tetragonal titanium molybdenum carbide (Ti4MoC4) (space group I4/m), (100) slab, 10.1 Å film by r²SCAN → surface energy 2.6 J/m²
tetragonal calcium iron iridium phosphide (CaFeIrP2) (space group I-4m2) by LDA (remark: doubtful: it includes the strain energy of another functional's geometry) → energy of formation -1.0 eV per atom
hexagonal AuInSn intermetallic (space group P6_3mc), neutral In vacancy (VIn), 24-atom cell by HISS → density of states within about 0.4 eV of the Fermi level 0.345 states/eV per atom
trigonal cesium iron molybdenum oxide (CsFeMo2O8) (space group P-3), neutral interstitial Cu (Cu_i), 36-atom cell by r²SCAN (remark: not the ground state) → net spin moment of the cell 14 μB, largest spin moment on one atom 3.926 μB
orthorhombic potassium metaniobate by DD-RSH-CAM → computed widest gap near the Fermi level 4.686 eV, computed gap between filled and empty levels 4.686 eV
monoclinic Pb5Se5S (space group C2/m) by PET-MAD-S 1.6 (machine-learned potential) → energy of formation -0.5 eV per atom
tetragonal V8Zn intermetallic (space group I4/mmm), neutral interstitial B (B_i), 27-atom cell by r²SCAN → density of states within about 0.4 eV of the Fermi level 1.117 states/eV per atom
orthorhombic lanthanum yttrium phosphide (LaY4P5) (space group Immm), (001) slab, 10.0 Å film by r2SCAN+SOC → surface energy 1.6 J/m²
monoclinic SrLaGa2 intermetallic (space group P2_1/m) by HSE06 (remark: doubtful: it includes the strain energy of another functional's geometry) → energy of formation -0.6 eV per atom
monoclinic tantalum tungsten telluride (Ta4WTe10) (space group Cm), neutral Ta vacancy (VTa) (site 4 of 4), 45-atom cell by r2SCAN+SOC → density of states within about 0.4 eV of the Fermi level 0.563 states/eV per atom
Pt3Ag7 intermetallic, film, in (110) orientation,, about 9 Å thick ({111} on the underlying cubic axes) by LDA → work function 5.2 eV
trigonal PdNi3In6 intermetallic (space group P3m1), (11-20) slab, 8.8 Å film by r²SCAN → mean distance to the nearest neighbour 2.618 Å, distance between the film's outermost nuclei 7.017 Å, shortest distance between two atoms 2.553 Å
orthorhombic uranium tungsten carbide (UWC2) (space group Pnma), (001) slab, 11.0 Å film by HSE06 → work function 5.0 eV
Y2CuAl3 (space group P3m1) by PBEsol → volume 20 Å³ per atom
monoclinic tungsten nickel phosphide (W2NiP3) (space group C2/m), (100) slab, 18.2 Å film by r2SCAN+SOC → surface energy 2.0 J/m²
Hf3Ir2CuAl3 (space group P-62m) by PBEsol → lowest optical phonon at the zone centre (negative if imaginary) 100.6 cm⁻¹
monoclinic barium calcium uranium oxide (Ba2CaUO6) (space group P2_1/c), (010) slab, 6.1 Å film by r²SCAN → ionization potential 4.7 eV
CuHfP2 (space group P4/nmm), Ag substituting for Cu, 1 in 8 by r2SCAN+rVV10 → substitution energy 1.0 eV
wurtzite zinc monoselenide (space group P6_3mc) by B1WC → computed widest gap near the Fermi level 2.398 eV, computed gap between filled and empty levels 2.398 eV [observed: band gap = 2.83 eV (wurtzite)]
ScBi2InO6 (space group R3), Pb substituting for Bi (site 2 of 2), 1 in 8 by r²SCAN → net spin moment of the cell 1 μB, largest spin moment on one atom 0.175 μB
monoclinic Bi3Sb5P6Se2 (space group Cm) by HSE06 (remark: doubtful: it relaxed to a cell whose proportions differ from the given one's by over 8%) → volume 26 Å³ per atom
orthorhombic HgMg4SeTe4 (space group Imm2) by MS1 → energy of formation -0.8 eV per atom
tetragonal cadmium tin diarsenide (CdSnAs2) (space group P-4m2), neutral As vacancy (VAs), 32-atom cell by HSE06 → computed gap between filled and empty levels 0.000 eV
AmP (space group Fm-3m), (001) surface, 14.0 Å film by r²SCAN → net moment 3.0 μB per atom